DFT results

PtGa (Pnma, #62) was studied in PBEsol, where its magnetic moment equals 0.00 Bohr magnetons per atom.
CuAl11O17 (P63/mmc) was studied in r2SCAN, where its magnetic moment equals 0.00 Bohr magnetons per atom.
Within r2SCAN, NaAuPb (F-43m, #216) is found to have a magnetic moment of 0.00 Bohr magnetons per atom.
Cs2Zn10P3Br13 (Pc) was studied in r2SCAN+rVV10, where its magnetic moment equals 0.00 Bohr magnetons per atom.
Within r2SCAN, CsCaTaO4 (I-4, #82) is found to have a magnetic moment of 0.00 Bohr magnetons per atom.
CaGe(BO3)2 (R-3, #148) was studied in r2SCAN, where its magnetic moment equals 0.00 Bohr magnetons per atom.
Si7BC7N (R3m) was studied in r2SCAN, where its magnetic moment equals 0.00 Bohr magnetons per atom.
KNaSiF6 (sodium potassium fluorosilicate) (P312, #149) was studied in r2SCAN+rVV10, where its magnetic moment equals 0.00 Bohr magnetons per atom.
Ba4BN3H2 (P-3m1) was studied in HSE06, where its magnetic moment equals 0.00 Bohr magnetons per atom.
Mo4ReC5 (P-6m2, #187) was studied in r2SCAN, where its magnetic moment equals 0.00 Bohr magnetons per atom.
Within r2SCAN+rVV10, TiCoCuSi (F-43m) is found to have a magnetic moment of 0.00 Bohr magnetons per atom.
Within r2SCAN, RbScO2 (R-3m, #166) is found to have a magnetic moment of 0.00 Bohr magnetons per atom.
CeRu3Si2 (P6/mmm, #191) was studied in r2SCAN (remark: the magnetic order is undecided), where its magnetic moment equals 0.08 Bohr magnetons per atom.
CaMgAsI (R-3m, #166) was studied in HSE06+D3, where its magnetic moment equals 0.00 Bohr magnetons per atom.
CsBO(OH)2 (Cmm2) was studied in r2SCAN, where its magnetic moment equals 0.00 Bohr magnetons per atom.
Within r2SCAN+rVV10, ScInO2 (R3m) is found to have a magnetic moment of 0.00 Bohr magnetons per atom.
Within r2SCAN, LiCaF3 (Pm-3m, #221) is found to have a magnetic moment of 0.00 Bohr magnetons per atom.
Within r2SCAN, MgNbPt (F-43m, #216) is found to have a magnetic moment of 0.00 Bohr magnetons per atom.
Th6SiP7 (R3, #146) was studied in r2SCAN, where its magnetic moment equals 0.00 Bohr magnetons per atom.
Within r2SCAN, LiCu3Ga2 (P-3m1) is found to have a magnetic moment of 0.00 Bohr magnetons per atom.
Ir3Pt4Cu2 (P-3m1, #164) was studied in r2SCAN+rVV10, where its magnetic moment equals 0.00 Bohr magnetons per atom.
SrZnAsP (Imm2, #44) was studied in HSE06, where its magnetic moment equals 0.00 Bohr magnetons per atom.
Within r2SCAN+rVV10, Bi2ScO4Cl (P4/mmm) is found to have a magnetic moment of 0.00 Bohr magnetons per atom.
CuSeS (P213, #198) was studied in r2SCAN, where its magnetic moment equals 0.00 Bohr magnetons per atom.
Within r2SCAN, NaPd3Tl5 (P6/mmm, #191) is found to have a magnetic moment of 0.00 Bohr magnetons per atom.
Within r2SCAN+rVV10, Sr2PtGaGe2 (P3m1, #156) is found to have a magnetic moment of 0.00 Bohr magnetons per atom.
KCrMoS4 (Pm, #6) was studied in r2SCAN+rVV10, where its magnetic moment equals 0.00 Bohr magnetons per atom.
BaAl4 (I4/mmm, #139) was studied in r2SCAN+rVV10, where its magnetic moment equals 0.00 Bohr magnetons per atom.
Within r2SCAN, La5Mg (R32, #155) is found to have a magnetic moment of 0.00 Bohr magnetons per atom.
Li3CoNi3Al7 (R3m, #160) was studied in r2SCAN, where its magnetic moment equals 0.00 Bohr magnetons per atom.
Ba2MgH6 (P-3m1, #164) was studied in r2SCAN, where its magnetic moment equals 0.00 Bohr magnetons per atom.
BiThTe (P4/nmm, #129) was studied in vdW-DF-cx, where its magnetic moment equals 0.00 Bohr magnetons per atom.